First-principles data

crystal  system  theory  remark  result
Ru(0001), with a full layer of H in fcc hollows  N atom (bonded to 3 Ru of the surface) of adsorbed atomic N, coverage 0.99 per nm²  r2SCAN ΔSCF on r2SCAN+rVV10 geometries  at best metastable, as a reacted form is lower; a bond of the surface opens  core-level N 1s binding energy (from the Fermi level, calibrated to one measured line) 396.47 eV
(101) surface of α-cristobalite SiO2 with a single-silanol density of 4.9 nm⁻²  N atom (in C4H14HfN3; bonded to 2 C and Hf; one of 2 alike) of the adsorbed product of the step O-Hf(C5H5)(NMe2)2* + NH3 → O-Hf(NH2)(NMe2)2* + CpH (earlier: HfCp(NMe2)3 binds at O-H and loses NMe2 as HNMe2), adsorbed at an areal density of 0.61/nm²  PBEsol ΔSCF on r2SCAN+rVV10 geometries  its lab check passed, but had no case like this; the product may have lower forms  core-level N 1s binding energy (from the vacuum level of the adsorbate-free surface, calibrated to one measured line) 403.21 eV
bare β-Si3N4 (0001) surface  surface N atom (bonded to H and 2 Si; 0.3 Å below the adsorbate-free surface's top heavy atom) beside reacted CH4 (split into CH3 (on Si) and H (on N)), adsorbed at an areal density of 0.67/nm²  HSE06 ΔSCF on r2SCAN+rVV10 geometries  its lab check passed, but had no case like this; the surface is metastable, as it has a lower form; other products may be lower  core-level N 1s binding energy (from the vacuum level of the adsorbate-free surface, calibrated to one measured line) 404.35 eV; core-level N 1s binding-energy shift (relative to the substrate's own line) 1.69 eV
bare TiN(100)  N atom (bonded to N, and to Ti of the surface) of intact adsorbed N2, coverage 0.86 per nm²  r2SCAN ΔSCF on r2SCAN+rVV10 geometries  its lab check passed, but had no case like this  core-level N 1s binding energy (from the Fermi level, calibrated to one measured line) 400.23 eV; core-level N 1s binding-energy shift (relative to the substrate's own line) 3.01 eV; initial-state part of the N 1s shift (relative to the substrate's own line) 3.26 eV; final-state (screening) part of the N 1s shift (relative to the substrate's own line) -0.25 eV
H-terminated Si(100)-(2×1) (one H per dimer atom)  N atom (in C4H12NSi; bonded to 2 C and Si) of the adsorbed product of the step Si-H* + SiH2(NEt2)2 → Si-SiH2(NEt2)* + HNEt2, adsorbed at an areal density of 0.85/nm²  HSE06 ΔSCF on r2SCAN+rVV10 geometries  its lab check passed, but had no case like this; the product may have lower forms  core-level N 1s binding energy (from the vacuum level of the adsorbate-free surface, calibrated to one measured line) 402.79 eV
HfO2(001) (monoclinic, hydroxylated, bridging OH at 7.6 nm⁻²)  N atom (in C6H18N3Sn; bonded to 2 C and Sn, and to Hf of the surface) of the adsorbed product of the step O-H* + Sn(NMe2)4 → O-Sn(NMe2)3* + HNMe2, adsorbed at an areal density of 0.95/nm²  r2SCAN ΔSCF on r2SCAN+rVV10 geometries  its lab check passed, but had no case like this; the product may have lower forms  core-level N 1s binding energy (from the vacuum level of the adsorbate-free surface, calibrated to one measured line) 403.22 eV
bare W(110)  N atom (bonded to O, and to 3 W of the surface) of intact adsorbed NO, coverage 0.88 per nm²  PBEsol ΔSCF on r2SCAN+rVV10 geometries  its lab check passed, but had no case like this; at best metastable, as a reacted form is lower  core-level N 1s binding energy (from the Fermi level, calibrated to one measured line) 398.52 eV